First-principles data

Task: estimate the DD-r2SCAN result for a Ga monovacancy paired with N replacing O in monoclinic Ga2O3 (on the Ga site with 4 O neighbours at a mean 1.84 Å and the O site with 3 Ga neighbours at a mean 1.87 Å, net spin 0 μB at charge +2 and 1 μB at charge +1) (remark: one charge is never the lowest (negative U); the same atoms are lower as another defect; it has rearranged away from the named sites; such barriers missed their lab check, and real ones can be far lower).
Answer: ΔEb for e⁻ capture (Marcus), initial charge state +2 0.05 eV